Calculated properties

## K1 La1 Mn1 O5 Y1 (#44)
DFT-PBEsol results
formation energy per atom: -2.7 eV/atom

## ordered AgTe0.25Se0.25S1.5 (#1)
PBEsol+D3 results
remark: doubtful: it includes the strain energy of another functional's geometry
formation energy per atom: 0.0 eV/atom

## BaPb2Zr3O9 (C2)
LAK results
remark: doubtful: it includes the strain energy of another functional's geometry
formation energy per atom: -3.1 eV/atom

## As3 In7 Sb4 (#160)
BEEF-vdW results
remark: doubtful: it includes the strain energy of another functional's geometry
formation energy per atom: -0.1 eV/atom

## Ca1 Ni3 Sb2 (#12)
DFT-PBEsol results
formation energy per atom: -0.4 eV/atom

## Co2 Mn4 Pd3 (#12)
DFT-r2SCAN results
remark: doubtful: it includes the strain energy of another functional's geometry
formation energy per atom: -0.1 eV/atom

## CsCl-type VRu
DFT-r2SCAN results
formation energy per atom: -0.3 eV/atom

## Ag1 As1 K1 Rb1 (#11)
DFT-PBEsol results
formation energy per atom: -0.4 eV/atom

## Rh1 S3 Sb1 (#11)
rVV10 results
formation energy per atom: -0.4 eV/atom

## Au2 Co1 La5 (#55)
r²SCAN+rVV10 results
formation energy per atom: -0.5 eV/atom

## Bi2 Cl9 Cs3 (#150)
DFT (LDA) results
remark: doubtful: it includes the strain energy of another functional's geometry
formation energy per atom: -1.6 eV/atom

## Al2 B1 Ga2 P5 (#8)
SCAN results
remark: doubtful: it includes the strain energy of another functional's geometry
formation energy per atom: -0.5 eV/atom